DFT results

monoclinic Ga1 Nb5 Sn2 [C2/c], (100) slab, 10.6 Å film by PET-MAD-S 1.6 (machine-learned potential) -> γ_surf 2.01 J/m^2
orthorhombic Al2 B1 P3 [Imm2], (100) slab, 9.0 Å film by SevenNet-0+D3(BJ) (machine-learned potential) -> γ_surf 1.06 J/m^2
tetragonal Au1 S2 Tl1 [P4/mbm], (100) slab, 14.8 Å film by vdW-DF-cx (remark: doubtful: it includes the strain energy of another functional's geometry) -> γ_surf 0.29 J/m^2
cubic Ir2 Zn1 Zr1 [Fm-3m], (110) slab, 8.9 Å film by rev-vdW-DF2 (remark: doubtful: it includes the strain energy of another functional's geometry) -> γ_surf 2.18 J/m^2
tetragonal Au1 V8 [I4/mmm], (110) slab, 18.8 Å film by HISS (remark: doubtful: it includes the strain energy of another functional's geometry) -> γ_surf 3.23 J/m^2
tetragonal Be1 Sb2 Si1 [I-42d], (110) slab, 8.2 Å film by PBEsol -> γ_surf 0.85 J/m^2
BaMg2Ag2Ga2 [R-3m], (10-11) surface, 11.6 Å film by HISS (remark: doubtful: it includes the strain energy of another functional's geometry) -> γ_surf 0.94 J/m^2
SnGeSeTe [R3m], (010) surface, 10.4 Å film by PBEsol -> γ_surf 0.39 J/m^2
tetragonal Bi1 Y1 Zr1 [P4/nmm], (100) slab, 4.3 Å film by PBEsol -> γ_surf 1.33 J/m^2
NbCoB2 [Pnma], (010) surface, 6.3 Å film by PET-OMAD-S (machine-learned potential) -> γ_surf 3.35 J/m^2
hexagonal Ni2 Sb1 Sc1 [P6₃/mmc], (11-20) slab, 10.5 Å film by SG4 (remark: doubtful: it includes the strain energy of another functional's geometry) -> γ_surf 1.65 J/m^2
tetragonal Cu1 Gd1 O1 Se1 [P4/nmm], (100) slab, 7.8 Å film by HSE06 (remark: doubtful: it includes the strain energy of another functional's geometry) -> γ_surf 0.90 J/m^2
monoclinic Ag1 Cu9 [C2/m], (010) slab, 7.2 Å film by optPBE-vdW (remark: doubtful: it includes the strain energy of another functional's geometry) -> γ_surf 1.40 J/m^2
orthorhombic Pu1 Si1 [Pnma], (001) slab, 5.6 Å film by GAM (remark: doubtful: it includes the strain energy of another functional's geometry) -> γ_surf 1.09 J/m^2
orthorhombic Se [Cmcm], (010) slab, 7.8 Å film by PBEsol -> γ_surf 0.50 J/m^2; vs measured: Se (P3121): mean surface energy 0.291 J/m² (sessile drop)
monoclinic Ag3 Au8 [C2/m], (100) slab, 13.2 Å film by r2SCAN+SOC (remark: doubtful: it includes the strain energy of another functional's geometry) -> γ_surf 1.15 J/m^2
B2 TiRu [Pm-3m], (110) slab, 10.8 Å film by BLYP (remark: doubtful: it includes the strain energy of another functional's geometry) -> γ_surf 1.92 J/m^2
monoclinic Nb1 O4 Sc1 [C2/m], (100) slab, 12.3 Å film by PBEsol -> γ_surf 1.02 J/m^2
Ti3Nb2C4 [C2/m], (001) surface, 13.1 Å film by HISS (remark: doubtful: it includes the strain energy of another functional's geometry) -> γ_surf 2.69 J/m^2
rhombohedral C1 Sc1 Se1 Y1 [R3m], (11-20) slab, 8.9 Å film by HSE06 -> γ_surf 1.33 J/m^2
rhombohedral As2 Hf1 Mg1 [R-3m], (11-20) slab, 9.5 Å film by MS1 (remark: doubtful: it includes the strain energy of another functional's geometry) -> γ_surf 1.14 J/m^2
NbPt2Pd6 [C2/m], (100) surface, 11.1 Å film by PET-OMat-S (machine-learned potential) -> γ_surf 1.59 J/m^2
CaYCu2Ga4 [Amm2], (110) surface, 8.9 Å film by r2SCAN+SOC (remark: doubtful: it includes the strain energy of another functional's geometry) -> γ_surf 1.31 J/m^2
monoclinic Ir5 Mo1 [C2/m], (010) slab, 7.7 Å film by HSE12+SOC (remark: doubtful: it includes the strain energy of another functional's geometry) -> γ_surf 3.57 J/m^2
monoclinic Ge1 K2 Mg1 S4 [C2], (100) slab, 3.5 Å film by HISS+SOC (remark: doubtful: it includes the strain energy of another functional's geometry) -> γ_surf 0.35 J/m^2
orthorhombic Co6 Cu1 Ti5 [Immm], (001) slab, 12.1 Å film by PET-OMat-S (machine-learned potential) -> γ_surf 2.00 J/m^2
KTlSe3 [Cmc21], (110) surface, 18.0 Å film by PBEsol -> γ_surf 0.23 J/m^2
monoclinic Ag1 Pd8 Te2 [C2/m], (110) slab, 7.8 Å film by LDA (remark: doubtful: it includes the strain energy of another functional's geometry) -> γ_surf 1.62 J/m^2
CoPd2 [I4/mmm], (001) surface, 22.2 Å film by r2SCAN+rVV10 (remark: doubtful: it includes the strain energy of another functional's geometry) -> γ_surf 1.80 J/m^2
trigonal Al1 B1 In1 P3 [P3m1], (11-20) slab, 7.4 Å film by rMS-RPBEl (remark: doubtful: it includes the strain energy of another functional's geometry) -> γ_surf 0.28 J/m^2
W4Mo3 [C2/m], (110) surface, 4.3 Å film by r2SCAN -> γ_surf 3.45 J/m^2
Nb4W3Mo4 [C2/m], (110) surface, 13.3 Å film by r2SCAN+SOC (remark: doubtful: it includes the strain energy of another functional's geometry) -> γ_surf 3.09 J/m^2